Q: What does r2SCAN give for the 193Ir Mössbauer spectrum of MgIrCu [Imma]?
A: The quadrupole splitting (Ir) is -4.12 mm/s, the field gradient Vzz (Ir) is -26.6 ×10²¹ V/m² and the field gradient's asymmetry (Ir) is 0.11.

Task: estimate the r²SCAN+rVV10 result for Pt₃Cs₂Se₄ [Fmmm].
Answer: rms displacement along one axis at 0 K (Cs) 0.049 Å, rms displacement along one axis at 0 K (Pt) 0.035 Å and rms displacement along one axis at 0 K (Se) 0.043 Å

Task: estimate the HSE06 result for CdNaFr₂F₆ [Fm3̄m].
Answer: sizes of the largest moments within atomic spheres (Cd) 0.20 μB and sizes of the largest moments within atomic spheres (F) 0.14 μB

Task: estimate the r²SCAN + spin-orbit coupling result for Ti2W2Mn [I4/mmm].
Answer: orbital moments (spins along c, Ti) -0.023 μB, orbital moments (spins along c, W) 0.007 μB, orbital moments (spins along a, Ti) -0.030 μB and orbital moments (spins along a, W) -0.001 μB

Q: What does r2SCAN give for Y₄Na₅Si₄O₁₆F [I4̄]?
A: The refractive indices for light polarised (across c) is 1.718 and the refractive indices for light polarised (along c) is 1.732.

Q: What does r2SCAN give for FeMnCrGe [I4̄m2]?
A: The states at the Fermi level is 0.58 per eV per atom.

Q: What does r2SCAN give for 193Ir Mössbauer spectroscopy of IrCa₂O₄ [Pbca]?
A: The quadrupole splitting (Ir) is -3.08 mm/s, the field gradient Vzz (Ir) is -18.8 ×10²¹ V/m² and the field gradient's asymmetry (Ir) is 0.62.

Q: What does r2SCAN give for a-Sr₀.₈Hf₀.₂O₁.₂ on top of InGaP₂ (remark: a learned potential made the glass; this method failed its lab check)?
A: The insulator density is 5.081 g/cm³ and the insulator's optical permittivity is 3.273.

Task: estimate the r2SCAN result for CuCdAlS3 [Cm].
Answer: rms displacement along one axis at 298 K (Cu) 0.132 Å, rms displacement along one axis at 298 K (Cd) 0.120 Å, rms displacement along one axis at 298 K (Al) 0.094 Å and rms displacement along one axis at 298 K (S) 0.098 Å

Task: estimate the r²SCAN+U result for Ni₃TlK₂F₁₂ [R3̄m].
Answer: field gradient Vzz (Tl) 27.2 ×10²¹ V/m²

Q: What does r²SCAN+rVV10 give for 121Sb Mössbauer spectroscopy of BiSbTe [Pnma]?
A: The field gradient's asymmetry (Sb) is 0.09.

Q: What does r2SCAN give for InAlP₂(001) with a Cu overlayer?
A: The interface energy is 1.07 J/m².

Q: What does r²SCAN with HSE06 band edges give for Nb on Mo's site in MoO3 [Pna21] (in the growth that favours it most)?
A: The formation energy with Fermi level at valence band top (charge +3) is -2.05 eV, the formation energy with Fermi level at valence band top (charge +2) is -1.15 eV, the formation energy with Fermi level at valence band top (charge 0) is 2.18 eV and the formation energy with Fermi level at valence band top (charge -1) is 2.97 eV.

Q: What does r2SCAN give for tricobalt boride (Co₃B) [Pnma]?
A: The width of hyperbolic range is 0.00 eV.

Task: estimate the r²SCAN with HSE06 band edges result for F_{S} in Y₄N₂S₃ [Pnnm] (site 4g at 0.3 0.8 0, in the growth that favours it most) (remark: further charges may be stable).
Answer: formation energy with Fermi level at valence band top (charge +1) -0.87 eV and formation energy with Fermi level at valence band top (charge 0) 1.21 eV

Task: estimate the r²SCAN + spin-orbit coupling result for MnPd5In2 [Fmmm].
Answer: orbital moments (spins along c, Mn) 0.015 μB and orbital moments (spins along b, Mn) 0.016 μB